Simulation summary

Calculations on HgAc2S4 (space group C2/m, monoclinic) with DFT (r2SCAN) yield a volume of 31.6 Å³/atom. With DFT (r2SCAN), we obtain for Al22PrO34 (space group P1, triclinic) a density of 3.47 g/cm³ and an energy above competing phases of 57 meV/atom. Calculations on In2Cu2Se3S (space group C2, monoclinic) with DFT (r2SCAN) yield a density of 5.49 g/cm³, an energy above competing phases of 2 meV/atom and a cohesive energy of 3.47 eV/atom. With DFT (PBEsol), we obtain for Zr9O2N4 (11-20) (space group P-3c1, trigonal) a surface energy of 2.46 J/m2. With DFT (r2SCAN), we obtain for the (30-1) surface of Cd2Si2AsP3 (space group C2) a surface energy of 0.77 J/m2. Calculations on CuUSb2 (space group P2_1/m, monoclinic) with DFT (r2SCAN) (remark: another defect is cheaper) yield an energy of the cheapest swap of two unlike atoms of 3.62 eV. With r2SCAN+rVV10, we obtain for IrCuAl2 (space group P4/mmm) a net moment of 0.00 μB/atom. With DFT (r2SCAN), we obtain for AlNi6Co (space group Fm-3m, cubic) a calculated band gap of 0.00 eV. With a fit to the RPA's screening (on r2SCAN's bands), we obtain for rock-salt MgSe an inverse range of the screening of 1.22 Å⁻¹. Calculations on TiMg4N4 (space group Cmcm, orthorhombic) with DFT (r2SCAN) yield a density of 3.05 g/cm³, an energy above competing phases of 123 meV/atom and a cohesive energy of 4.49 eV/atom. Calculations on Ga2TeS2 (1 1 0) (space group I4_1md, tetragonal) with r2SCAN+rVV10 yield a semilocal electron affinity of 3.37 eV and a semilocal ionisation energy of 5.76 eV. Calculations on a native Co interstitial in L10 PtCo (space group P4/mmm, tetragonal) with DFT (r2SCAN) (remark: with the framework broken) yield a binding energy of one added Co atom of -2.34 eV. Calculations on FeNi4S4 (space group I-42m, tetragonal) with DFT (r2SCAN) yield a density of 5.17 g/cm³, an energy above competing phases of 56 meV/atom, a cohesive energy of 4.31 eV/atom and a states at Fermi level of 0.60 per eV per atom. Calculations on Ru4Co3 (space group R-3m, rhombohedral) with DFT (r2SCAN) yield a calculated band gap of 0.00 eV. Calculations on AlCu11La (space group C2/m, monoclinic) with DFT (r2SCAN) yield a density of 8.11 g/cm³, an energy above competing phases of 40 meV/atom, a cohesive energy of 3.98 eV/atom and a states at Fermi level of 0.33 per eV per atom. With r2SCAN+rVV10, we obtain for AlZn3Zr2 (space group R-3m, rhombohedral) a volume of 16.6 Å³/atom. Calculations on Al31BSb16P16 (space group C2) with HSEsol yield an energy of formation of -0.42 eV/atom. With DFT (r2SCAN), we obtain for Li2BF5 (space group I4_1/amd, tetragonal) a net moment of 0.00 μB/atom. With DFT (r2SCAN), we obtain for TaHfN2 (space group Pbcm, orthorhombic) a net moment of 0.00 μB/atom. With DFT (r2SCAN), we obtain for WC-type CrC a bulk modulus of 362 GPa. With DFT (r2SCAN), we obtain for the (110) surface of Cu8Ga7BO16 (space group P1) (remark: may be polar) a surface energy of 0.89 J/m2. With r2SCAN+U, we obtain for monoclinic MoMnSr2O6 an energy of a vacancy of O in a face of 3.19 eV. With DFT (PBEsol), we obtain for AgCuCa2 (space group Amm2, orthorhombic) a shear modulus of 19 GPa and a Young's modulus of 49 GPa. Calculations on MoAl16Ga8In7O48 (space group C2, monoclinic) with DFT (r2SCAN) yield a density of 4.77 g/cm³, an energy above competing phases of 117 meV/atom and a cohesive energy of 5.51 eV/atom.